Simulation summary

| Compound | Space group | Theory | Remark | Result |
|---|---|---|---|---|
| Y3Fe2Zn | P4/mmm | PBEsol+DMFT | - | max. long-lived d moment (PM state) 1.913 μB; largest instantaneous d-shell moment m_inst 2.388 μB; m*/m_band 3.940 |
| AgMg2Ga | R3m | optB88-vdW | doubtful | DOS within ~0.2 eV of E_F 0.330 states/eV per atom |
| ZrCuIn | P6_3mc | HSE06 | - | heat of formation -0.30 eV/atom |
| Co6SiGe2 | P-62m | HSE06 | doubtful: the run may have ended in a false, metastable or unconverged electronic or spin state; without LO-TO splitting | highest phonon wavenumber at q = 0 (without LO–TO splitting) 576 cm⁻¹ |
| ordered KTa0.75Nb0.25O3 | Im-3m | GGA-PBEsol | - | electron effective mass 0.39 m_e |
| AgAl3P2Te2 | P-4m2 | GGA-PBEsol | - | heat of formation -0.38 eV/atom |
| AgCu | Pmma | EAM (force field) | - | bulk elastic modulus 114 GPa |
| CdZn3SeTe3 | Amm2 | GGA-PBEsol | doubtful | ε_∞ (isotropic average) 8.810; direction-averaged n(0) 2.968 |